Calculations on ZnAlAsSe (R3m) with HSE06's gap, shifted by Allen-Heine-Cardona theory (r2SCAN) and a learned potential's expansion (of a structure that only it relaxed) yield a renormalized bandgap at 300 K with phonons from r²SCAN of 2.21 eV. Calculations on Ca₂N₈Si₅ (No. 9) with HSE06's gap, shifted by Allen-Heine-Cardona theory (r2SCAN) and a learned potential's expansion (of a structure that only it relaxed) yield a renormalized bandgap at 300 K with phonons from r²SCAN of 4.12 eV. Calculations on CaSeO3 (P21/c) with HSE06's gap, shifted by Allen-Heine-Cardona theory (r2SCAN) and a learned potential's expansion (of a structure that only it relaxed) yield a renormalized bandgap at 300 K with phonons from r²SCAN of 4.89 eV. With HSE06's gap, shifted by Allen-Heine-Cardona theory (r2SCAN) and a learned potential's expansion (of a structure that only it relaxed), we obtain for SbO(PO4) (C2/c) a renormalized bandgap at 300 K with phonons from r²SCAN of 3.99 eV.